Calculated properties

[HSE06 hybrid DFT] α-quartz SiO2 [P3221], N on O's site next to interstitial Li, net spin 1 μB at charge -1 and 0 μB at charge -2, in a metastable form at charge -1 (remark: one charge is never the lowest (negative U); the pair isn't bound at some charges; one vibration describes it poorly; from an extrapolated curve; such values missed their lab check): Huang–Rhys factor in charge state -2, starting from the geometry of charge state -1 = 73
[DD-r2SCAN] beta-silicon nitride [#176], H_{i}-H_{i} pair, total magnetic moment 0 μB for q = +2 and 1 μB for q = +1 (remark: one charge is never the lowest (negative U); the pair isn't bound at some charges; one vibration describes it poorly; from an extrapolated curve; such values missed their lab check): Huang–Rhys factor in charge state +1, starting from the geometry of charge state +2 = 25
[DD-r2SCAN] α-alumina, C_{O}-H_{i} pair, total magnetic moment 0 μB for q = +1 and 1 μB for q = 0 (remark: a lower electronic state was found; one vibration describes it poorly; such values missed their lab check): Huang–Rhys factor in charge state +1, starting from the geometry of charge state 0 = 27, 1D effective phonon energy ħΩ, charge +1, +1/0 CCD = 70 meV, Huang–Rhys factor in charge state 0, starting from the geometry of charge state +1 = 81, 1D effective phonon energy ħΩ, charge 0, +1/0 CCD = 62 meV, emission linewidth at 0 K for electron capture by the +1 charge state = 1.10 eV
[r2SCAN meta-GGA] hexagonal lanthanum oxide [#164], Cr_{La}, total magnetic moment 5 μB for q = -2 and 4 μB for q = -3 (remark: one charge is never the lowest (negative U); the spin is unsure; it has rearranged away from the named sites; one vibration describes it poorly; such values missed their lab check): Huang–Rhys factor in charge state -2, starting from the geometry of charge state -3 = 47, 1D effective phonon energy ħΩ, charge -2, -2/-3 CCD = 15 meV, 1D effective phonon energy ħΩ, charge -3, -2/-3 CCD = 15 meV
[HISS] monoclinic HfO2 [P21/c], Si on Hf's site next to interstitial H, net spin 1 μB at charge 0 and 0 μB at charge -1 (remark: one charge is never the lowest (negative U); one vibration describes it poorly; such values missed their lab check): Huang–Rhys factor in charge state 0, starting from the geometry of charge state -1 = 19, 1D effective phonon energy ħΩ, charge 0, 0/-1 CCD = 145 meV, Huang–Rhys factor in charge state -1, starting from the geometry of charge state 0 = 50, 1D effective phonon energy ħΩ, charge -1, 0/-1 CCD = 60 meV
[HSE06 hybrid DFT] m-zirconia, N_{i}, spin magnetic moments of 0 and 1 μB in charge states +1 and 0, respectively, metastable in charge state +1 (remark: a lower electronic state was found; one charge is never the lowest (negative U); one vibration describes it poorly; such values missed their lab check): Huang–Rhys factor in charge state +1, starting from the geometry of charge state 0 = 41, 1D effective phonon energy ħΩ, charge +1, +1/0 CCD = 48 meV, 1D effective phonon energy ħΩ, charge 0, +1/0 CCD = 36 meV
[HSE06 hybrid DFT] α-calcium fluoride, V_{Ca}, total magnetic moment 0 μB for q = 0 and 1 μB for q = -1 (remark: a lower electronic state was found; one vibration describes it poorly; such values missed their lab check): Huang–Rhys factor in charge state 0, starting from the geometry of charge state -1 = 83, 1D effective phonon energy ħΩ, charge 0, 0/-1 CCD = 30 meV, Huang–Rhys factor in charge state -1, starting from the geometry of charge state 0 = 140, 1D effective phonon energy ħΩ, charge -1, 0/-1 CCD = 37 meV
[r2SCAN meta-GGA] GaAs (gallium arsenide), S_{As}-V_{As} pair, total magnetic moment 0 μB for q = +2 and 1 μB for q = +1 (remark: one charge is never the lowest (negative U); the pair isn't bound at some charges; one vibration describes it poorly; such values missed their lab check): Huang–Rhys factor in charge state +2, starting from the geometry of charge state +1 = 45, 1D effective phonon energy ħΩ, charge +2, +2/+1 CCD = 12 meV, Huang–Rhys factor in charge state +1, starting from the geometry of charge state +2 = 33, 1D effective phonon energy ħΩ, charge +1, +2/+1 CCD = 15 meV
[HISS] hafnon (hafnium silicate), N_{O}, spin magnetic moments of 0 and 1 μB in charge states +5 and +4, respectively, metastable in charge state +4 (remark: it has rearranged away from the named sites; the same atoms are lower as another defect; an unsure charge correction; one vibration describes it poorly; such values missed their lab check): Huang–Rhys factor in charge state +5, starting from the geometry of charge state +4 = 58, 1D effective phonon energy ħΩ, charge +5, +5/+4 CCD = 65 meV, Huang–Rhys factor in charge state +4, starting from the geometry of charge state +5 = 8.9, 1D effective phonon energy ħΩ, charge +4, +5/+4 CCD = 59 meV, emission linewidth at 0 K for electron capture by the +5 charge state = 0.42 eV